Simulation summary

vdW-DF-cx run on In3GaSb4 (Cm), (010) surface, 4.6 Å film finished: ionization potential (IP) = 4.8 eV
PBE+D4 run on (110)-oriented Ca1 O4 S1 surface (F-43m, no. 216), 9.0 Å film finished: CBM depth below vacuum = 2.6 eV